Calculated properties

## tantalum trialuminide (TaAl3) (No. 139), D022 structure, in tension along [001], other stresses relaxed
r²SCAN results
strain energy (at 15% tensile strain): 242.4 meV/atom

## Si(001)-(2×1):H at an in-plane strain of −3.0%, reaction SiH2(g) + H* → SiH3* (insertion in a surface bond) at a surface Si atom, 2.22 nm² cell
HSE06-D3(BJ)//r2SCAN+rVV10 results
remark: not checked against measurements; a structure isn't fully relaxed
adsorption energy before reaction (negative if bound): -1.28 eV
reaction energy (from the separated reactants to the product): -3.04 eV

## clean germanium (001) 2×1 surface under an equibiaxial in-plane strain of −3.0%, reaction BH3(g) → BH2* + H* (dissociative adsorption) at the two atoms of one dimer (bare Ge and bare Ge), 2.41 nm² cell
r2SCAN+rVV10 results
B-Ge distance at the transition state (a bond that the reaction forms): 2.02 Å
H-Ge distance at the transition state (a bond that the reaction forms): 1.58 Å
B-H distance at the transition state (a bond that the reaction breaks): 1.90 Å
lower bound on the transition state's imaginary frequency: 390 cm-1

## B20 ruthenium monosilicide, O_Si defect
r2SCAN with HSE06 band edges results
remark: a further charge may be stable; this method missed its lab check
only stable charge: 0.00 e

## 3C-gallium(III) phosphide, Ge_P defect, charge -1, no free-carrier scattering, 1e20 defects/cm³
PBEsol (partly with r2SCAN force constants) + T-matrix and Boltzmann transport results
remark: the same calculation in r2SCAN missed its lab check on dopants that give free carriers
mean phonon-defect scattering rate from the mass change alone (0.5 THz): 0.0040 ns⁻¹
mean phonon-defect scattering rate from the mass change alone (1 THz): 0.076 ns⁻¹
mean phonon-defect scattering rate from the mass change alone (1.5 THz): 0.54 ns⁻¹
mean phonon-defect scattering rate from the mass change alone (2 THz): 3.5 ns⁻¹
mean phonon-defect scattering rate from the mass change alone (3 THz): 11 ns⁻¹

## H/Si(110), neutral C atom on Si's site, 1.25 nm² cell
HSE06-D3(BJ)//r2SCAN+rVV10 results
remark: r2SCAN+rVV10 missed its lab check
segregation energy from the sixth atomic layer to the top atomic layer (negative if favourable): -1.38 eV
segregation energy from the sixth atomic layer to the second atomic layer (negative if favourable): -0.50 eV
segregation energy from the sixth atomic layer to the third atomic layer (negative if favourable): -0.11 eV
segregation energy from the sixth atomic layer to the fourth atomic layer (negative if favourable): -0.04 eV

## alpha-quartz silicon dioxide, P_Si-Zr_Si pair, charge +1, C1 symmetry, atom: the defect's P, with 4 O as neighbours
RPBE at r2SCAN's lattice results
single-atom (Einstein) wavenumber (stiffest axis, with all other atoms held): 765 cm-1

## chlorinated monoclinic HfO2(-111), with 9.2 Cl per nm², reaction Hf* + N2H4(g) → Hf(N2H4)* at a top Hf atom (originally bonded to 4 O and 3 Cl), 1.31 nm² cell
rev-vdW-DF2//r2SCAN+rVV10 results
remark: not checked against measurements; includes the strain of a crowded layer; may include a rearrangement of the surface
reaction energy of the ligand's uptake: -2.19 eV